DFT results

| crystal | case | theory | remark | ⁶⁷Zn quadrupole coupling C_Q (eQV_zz/h) [MHz] | quadrupolar asymmetry |
|---|---|---|---|---|---|
| a-InGaZnO4 cooled at a rate of 270 × 10¹² K/s | Zn atom (neighbours O at 1.97, 2.01 and 2.01 Å; H at 1.80 Å; nearest metal Ga at 2.78 Å; 1.8 Å from the defect) at an O vacancy holding one H (charge +1; as H on metal; the missing O was bonded to 1 In, 1 Ga and 1 Zn; nearest metals Ga at 1.8 Å, Zn at 1.9 Å, In at 2.2 Å, Zn at 3.2 Å and Ga at 3.2 Å) | HSE06 on r²SCAN geometries | such values missed their lab check; a learned potential made the glass | -20.8 | 0.70 |